Computed values

- Zr3CuAu2Al3 (P-62m): DFT-r2SCAN free-carrier plasma energy without interband screening 1.88 eV, minimum unscreened ħω_p over polarizations 1.76 eV, lowest plasmon frequency 15.25 eV, solar absorptivity of the opaque material 43 %, visible light transmittance of a 10 nm film 20 %, width of the photon-energy range with hyperbolic dispersion 0.00 eV
- RhV3O9 (C2/c): DFT-r2SCAN density-of-states mass of conduction electrons 1.3 mₑ, effective density of states in the conduction band at 300 K 3.7e+19 per cm³, energy difference between the first and second conduction bands 0.36 eV, hole mass 3.1 mₑ, valence-band density-of-states effective mass 6.1 mₑ, Nv at 300 K 3.8e+20 per cm³